* Cr4Al3 (space group I4/mmm), -0.8% biaxial strain in the (001) plane: DFT (r2SCAN) (remark: doubtful) mean atomic volume 13 Å3/atom
* 4H-SZn, under uniaxial strain of -2% in the [1-100] direction: hybrid DFT (HSE06) cell length a 3.785 Å, unit-cell parameter c 12.57 Å, mass density 4.096 g/cm^3, average nearest-neighbour interatomic distance 2.335 Å, shortest Zn nearest-neighbour distance 2.334 Å, maximum first-shell bond length around zinc 2.348 Å [experiment: unstrained SZn (4H, P63mc): a = 3.82, c = 12.48 Å; unstrained SZn (wurtzite, P63mc): density 4.1 g/cm³ (300 K)]